Crystal  Space group  Functional  Result
Mg30CoTiO32  P4/mmm  r2SCAN+U  saturation magnetization 0.058 T
AcIr3Ge2  P6/mmm, hexagonal  DFT (r2SCAN)  Re ε_r at 633 nm wavelength -2.0; ε_2 at 633 nm 15
SrNiReO6  C2, monoclinic  r2SCAN+U shifted to the HSE06 gap  refractive index at 21° from [001] at a wavelength of 589 nm 2.19; principal refractive index at 589 nm (23° from a) 2.48; refractive index for 589 nm light polarised parallel to the b-axis 2.54
La2Pd2Cu15  R-3m, rhombohedral  DFT (r2SCAN)  formation enthalpy -0.2 eV per atom
Zr5Ru6Sb  Immm  DFT (r2SCAN)  average imaginary part of the interband relative permittivity (800–2500 nm) 28
LaNi2Cu10  Fmmm, orthorhombic  DFT (r2SCAN)  electron occupation of the 5d subshell per lanthanum atom 2.5; occupied La 5d band centre relative to E_F -3.13 eV; electron occupation of the 4f subshell per lanthanum atom 0.2; occupied La 4f band centre relative to E_F -2.29 eV; electron occupation of the 3d subshell per nickel atom 8.9; occupied Ni 3d band centre relative to E_F -1.64 eV
MgCr3VS8  R3m, rhombohedral  DFT (r2SCAN)  shear modulus 31.5 GPa; modulus of elasticity in tension 81.5 GPa; Poisson's ratio σ 0.29; ρ 3.31 g/cm^3; hydrostatic bulk modulus 65.8 GPa; Ranganathan–Ostoja-Starzewski anisotropy index 0.36
Cd2Si2As3P  C2, monoclinic  r2SCAN shifted to the HSE06 gap  computed absorption onset relative to the band gap 0.28 eV; direct-transition absorption onset at α = 10 × 10⁴ cm⁻¹ 2.63 eV; α_direct at λ = 589 nm 1.7 per μm; ideal solar cell efficiency for a 0.5 μm thick absorber with direct absorption only 21.3 %
Ba2OS  Cmc21, orthorhombic  r2SCAN+rVV10 shifted to the HSE06 gap  n_a(589 nm) 2.07; refractive index for 589 nm light polarised parallel to the b-axis 2.09; refractive index along the c axis at 589 nm 2.05
Ti2MoSi6  C222, orthorhombic  DFT (r2SCAN)  average imaginary part of the interband relative permittivity (800–2500 nm) 24
C17H17N3O2S  P21  r2SCAN+rVV10  V_zz(S) -1.66 ×10²¹ V/m²; EFG asymmetry (S) 0.18; modulus of the sulfur nuclear quadrupole coupling e²Qq/h 2.79 MHz; highest zero-field quadrupole resonance frequency of the S nuclei 1.40 MHz
TlMnF4  C2/c, monoclinic  r2SCAN+U  elastic modulus c11 66.9 GPa; elastic modulus c12 21.9 GPa; elastic modulus c13 37.1 GPa; elastic modulus c22 55.5 GPa; elastic modulus c23 31.1 GPa; elastic modulus c33 41.2 GPa
Rh5In3  Cmmm  DFT (r2SCAN)  formation enthalpy -0.3 eV per atom
Ba3Ga2As4  C2/m, monoclinic  r2SCAN+rVV10  elastic modulus c44 17.1 GPa; elastic modulus c55 21.3 GPa; elastic modulus c66 14.8 GPa; elastic modulus c15 -3.1 GPa; elastic modulus c25 4.5 GPa; elastic modulus c35 2.0 GPa
SmCuGa3  I4mm, tetragonal  DFT (r2SCAN)  unscreened plasma frequency 4.94 eV; rms electron group velocity at E_F 8.13 ×10⁵ m/s; bulk resistivity × electron mean free path 18.0 ×10⁻¹⁶ Ω m²; ω_p,min 4.05 eV; plasma frequency along the direction where it is highest 5.33 eV; figure of merit ρλ along the optimal transport axis 16.5 ×10⁻¹⁶ Ω m²
La4Ir2S  C2/m, monoclinic  DFT (r2SCAN)  average Bader charge of La 1.37 e; average Bader charge of Ir -2.00 e; average Bader charge of S -1.48 e